First-principles data

Task: estimate the LAK on r2SCAN geometries result for InAs:Y (F-43m, N_Y = 5.6×10²⁰ cm⁻³, 3.12% of In sites) (neutral dopants in a periodic supercell, lattice constants fixed at the undoped r2SCAN+rVV10 values, without SOC) (remark: not checked against measurements).
Answer: mean energy of the Y d level in the conduction band relative to the VBM 2.42 eV, E$_{min}$ − E$_{VBM}$ for the Y d level in the conduction band 2.27 eV, high-energy edge of the yttrium d level in the conduction band, measured from the top of the valence band 2.68 eV, electron filling of the yttrium d level resonant with the conduction band 0.0 % and dopant (Y) contribution to the Y d level within the conduction band (CB) 37 %